| Crystal | System | Theory | Surface energy per unit area [J m-2] |
|---|---|---|---|
| hR24-tungsten triboride | (01-12) surface plane | DFT (PBEsol) | 3.15 |